Simulation summary

- Rb2NaOsO6 in Imm2: r²SCAN density 5.18 g/cm³, energy above competing phases 44 meV/atom, cohesive energy 4.19 eV/atom
- Sr2FeH6 in Fm-3m: r²SCAN net moment 0.00 μB/atom